First-principles data

Compound, Space group, Case, Method, Calculated gap at face [eV]
zircon-type scandium vanadate (110) surface, "I4_1/amd, No. 141", terminated by 2 O over ScV, r2SCAN, 2.88
Mg2InPN4, Pmn21, "(110) surface, ending in In over N", r2SCAN, 1.75
Na3OCl, Pm-3m, "(100) surface, ending in half a plane of NaCl over Na2O", r2SCAN, 2.10
rhombohedral Bi2GeTe4 (0001) surface, "R-3m, No. 166", terminated by Te over Bi, r2SCAN+rVV10, 0.79
double perovskite Ba2YBiO6 (111) surface, "Fm-3m, No. 225", terminated by half a layer of Bi over BaO3, r2SCAN, 0.00
monoclinic Ag2SiS3 (100) surface, "P2_1/c, No. 14", terminated by Ag over S, r2SCAN, 1.85
orthorhombic germanium difluoride (101) surface, "P2_12_12_1, No. 19", terminated by Ge over F, r2SCAN+rVV10, 4.43
tetragonal Sr2BiGaO6 (110) surface, "I4/m, No. 87", terminated by half a layer of Sr2O2 over O, r2SCAN, 0.63
orthorhombic bismuth ferrite (110) surface, -, "terminated by Bi over half a layer of O, O and O", r2SCAN+U, 2.01
tetragonal Rb3Mn2Cl7 (001) surface, "I4/mmm, No. 139", terminated by Cl over Rb, r2SCAN+U+rVV10, 4.72
trigonal Zn4CoO5 (11-20) surface, "P3m1, No. 156", "terminated by Zn4CoO5 over Zn4CoO5, pattern: 2 of 2 that end so", r2SCAN+U, 0.97
tetragonal potassium ozonide (110) surface, "I4/mcm, No. 140", terminated by half a layer of K over O, r2SCAN, 1.73